Computed values

r²SCAN predicts that PdZn8 [I4/mmm] has an ε2^inter(0.5 eV) of 46, an ε2^inter(0.75 eV) of 57, an ε2^inter(1 eV) of 57, an ε2^inter(1.25 eV) of 42, an ε2^inter(1.5 eV) of 34 and an ε2^inter(2 eV) of 21.